Pb4TiRuO8 (Cmmm) | r2SCAN meta-GGA | DOS within ~0.4 eV of EF 0.198 states/eV per atom | spin polarization P close to the Fermi level -98.70 % | maximum local spin moment 1.416 Bohr magnetons
Pt2Ni3TiAl6 (Amm2), +0.75% uniaxial strain along [100] | rMS-RPBEl (remark: doubtful: the average over energy may be far from the value at the Fermi level itself, and can even change the other way) | DOS within ~0.4 eV of EF 0.453 states/eV per atom